First-principles data

At the r²SCAN+rVV10 level, single V atom on freestanding monolayer h-BN with a tetravacancy (one B and its three nearest neighbours missing) (adsorbed state, 68-atom supercell of the sheet) shows an absolute HOMO level on the vacuum scale, atom side of -3.50 eV and a LUMO energy relative to the vacuum level on the atom's side of -2.52 eV. According to HSE06+rVV10 on r²SCAN+rVV10 geometries, single Sn atom on Se-deficient freestanding monolayer 1T-PtSe₂, one Se atom removed from the top surface (relaxed adsorption geometry, approach from above, periodic sheet of 47 atoms) has an absolute HOMO level on the vacuum scale, atom side of -5.76 eV and a LUMO energy relative to the vacuum level on the atom's side of -4.92 eV. According to r²SCAN+rVV10, one Ta atom on free-standing monolayer 1T-ZrS2 with two S vacancies, one in each face and as close as they can be (where it lands, in a periodic sheet of 46 atoms) has an absolute HOMO level on the vacuum scale, atom side of -5.22 eV and a LUMO energy relative to the vacuum level on the atom's side of -5.07 eV. At the HSE06+rVV10 on r²SCAN+rVV10 geometries level, one Co atom on free-standing monolayer 1H-WS2 with O in place of one S of the upper face (where it lands from above, in a periodic sheet of 81 atoms) shows an absolute HOMO level on the vacuum scale, atom side of -4.41 eV and a LUMO energy relative to the vacuum level on the atom's side of -3.68 eV. At the HSE06+rVV10 on r²SCAN+rVV10 geometries level, one Ta atom on free-standing monolayer 1H-MoTe2 with one Te vacancy in the upper face (where it lands from above, in a periodic sheet of 62 atoms) shows an absolute HOMO level on the vacuum scale, atom side of -4.78 eV and a LUMO energy relative to the vacuum level on the atom's side of -3.72 eV. At the r²SCAN+rVV10 level, single W atom on free-standing ML 1H-MoSe₂ with one empty Se column (adsorbed state, 79-atom supercell of the sheet) shows an absolute HOMO level on the vacuum scale, atom side of -4.96 eV and a LUMO energy relative to the vacuum level on the atom's side of -4.25 eV. According to r²SCAN+rVV10, one Nb atom on free-standing pristine monolayer 1H-MoSe2 (where it lands, in a periodic sheet of 81 atoms) has an absolute HOMO level on the vacuum scale, atom side of -4.29 eV and a LUMO energy relative to the vacuum level on the atom's side of -3.64 eV. According to r²SCAN+rVV10, free-standing defect-free H-phase WSe₂ monolayer with one Co adatom, at 4% biaxial tensile strain (adsorbed state, 81-atom supercell of the sheet) has an absolute HOMO level on the vacuum scale, atom side of -4.56 eV and a LUMO energy relative to the vacuum level on the atom's side of -4.15 eV. According to r²SCAN+rVV10, single Co atom on defective monolayer h-BN (free-standing, single N vacancy) (relaxed adsorption geometry, approach from above, periodic sheet of 71 atoms) has an absolute HOMO level on the vacuum scale, atom side of -4.51 eV and a LUMO energy relative to the vacuum level on the atom's side of -2.34 eV. At the HSE06+rVV10 on r²SCAN+rVV10 geometries level, Al single atom + V_Se(top) in free-standing 1H-WSe₂ monolayer (relaxed adsorption geometry, approach from above, periodic sheet of 80 atoms) shows an absolute HOMO level on the vacuum scale, atom side of -5.45 eV and a LUMO energy relative to the vacuum level on the atom's side of -4.27 eV. According to r²SCAN+rVV10, one In atom on free-standing monolayer 1H-MoS2 with one S vacancy in the upper face (where it lands from above, in a periodic sheet of 80 atoms) has an absolute HOMO level on the vacuum scale, atom side of -5.26 eV and a LUMO energy relative to the vacuum level on the atom's side of -4.73 eV. At the HSE06+rVV10 on r²SCAN+rVV10 geometries level, one Cs atom on substrate-free monolayer 1H-MoS₂ with a Mo-centred vacancy including three of its first-shell S atoms (cut from the top face) (relaxed adsorption geometry, approach from above, periodic sheet of 77 atoms) shows an absolute HOMO level on the vacuum scale, atom side of -4.94 eV and a LUMO energy relative to the vacuum level on the atom's side of -3.99 eV. According to HSE06+rVV10 on r²SCAN+rVV10 geometries, free-standing monolayer h-BN with a single B vacancy (71-atom periodic supercell) has a highest occupied level relative to vacuum of -6.62 eV and a bottom empty electronic level, measured from the vacuum level of -4.47 eV. At the HSE06+rVV10 on r²SCAN+rVV10 geometries level, free-standing h-BN monolayer with one six-membered ring removed, plus one Fe adatom (adsorbed state, 66-atom supercell of the sheet) shows an absolute HOMO level on the vacuum scale, atom side of -5.72 eV and a LUMO energy relative to the vacuum level on the atom's side of -3.49 eV. According to HSE06+rVV10 on r²SCAN+rVV10 geometries, single Co atom on free-standing ML 1H-MoTe₂ with one empty Te column (adsorbed state, 61-atom supercell of the sheet) has an absolute HOMO level on the vacuum scale, atom side of -5.02 eV and a LUMO energy relative to the vacuum level on the atom's side of -3.86 eV. At the r²SCAN+rVV10 level, free-standing h-BN monolayer with one six-membered ring removed, plus one Mo adatom (adsorbed state, 66-atom supercell of the sheet) shows an absolute HOMO level on the vacuum scale, atom side of -4.94 eV and a LUMO energy relative to the vacuum level on the atom's side of -3.84 eV. According to HSE06+rVV10 on r²SCAN+rVV10 geometries, one chromium atom on an unsupported, defect-free monolayer of 1T-PtSe₂ (adsorbed state, 48-atom supercell of the sheet) has an absolute HOMO level on the vacuum scale, atom side of -4.91 eV and a LUMO energy relative to the vacuum level on the atom's side of -3.97 eV. According to r²SCAN+rVV10, isolated Al atom on substrate-free 1T-HfS₂ single layer with a cross-layer S vacancy pair on nearest-neighbour top and bottom sites (adsorbed state, 46-atom supercell of the sheet) (remark: the spin state depends on the k-mesh) has an absolute HOMO level on the vacuum scale, atom side of -4.98 eV and a LUMO energy relative to the vacuum level on the atom's side of -4.83 eV. According to HSE06+rVV10 on r²SCAN+rVV10 geometries, one Ir atom on free-standing monolayer 1H-MoS2 with a 21.8° tilt boundary of pentagons and heptagons, with Mo-Mo bonds (where it lands, in a periodic sheet of 120 atoms) (remark: the cell has a second, opposite boundary; the spin state depends on the k-mesh) has an absolute HOMO level on the vacuum scale, atom side of -5.79 eV and a LUMO energy relative to the vacuum level on the atom's side of -5.09 eV. At the HSE06+rVV10 on r²SCAN+rVV10 geometries level, Pb single atom + V_S(top) in free-standing 1H-MoS₂ monolayer (relaxed adsorption geometry, approach from above, periodic sheet of 80 atoms) shows an absolute HOMO level on the vacuum scale, atom side of -5.80 eV and a LUMO energy relative to the vacuum level on the atom's side of -4.65 eV. According to HSE06+rVV10 on r²SCAN+rVV10 geometries, single Mg atom on free-standing ML 1H-WSe₂ with one empty Se column (adsorbed state, 79-atom supercell of the sheet) has an absolute HOMO level on the vacuum scale, atom side of -4.71 eV and a LUMO energy relative to the vacuum level on the atom's side of -3.70 eV. According to HSE06+rVV10 on r²SCAN+rVV10 geometries, one Fe atom on free-standing pristine hexagonal bilayer SiO2 (where it lands, in a periodic sheet of 84 atoms) has an absolute HOMO level on the vacuum scale, atom side of -4.48 eV and a LUMO energy relative to the vacuum level on the atom's side of -2.63 eV. At the r²SCAN+rVV10 level, one Bi atom on free-standing monolayer h-BN with a 21.8° tilt boundary of pentagons and heptagons, with N-N bonds (where it lands from above, in a periodic sheet of 96 atoms) (remark: the cell has a second, opposite boundary) shows an absolute HOMO level on the vacuum scale, atom side of -5.39 eV and a LUMO energy relative to the vacuum level on the atom's side of -2.87 eV. At the r²SCAN+rVV10 level, one In atom on free-standing pristine monolayer 1H-MoTe2 (where it lands, in a periodic sheet of 63 atoms) shows an absolute HOMO level on the vacuum scale, atom side of -3.75 eV and a LUMO energy relative to the vacuum level on the atom's side of -3.59 eV.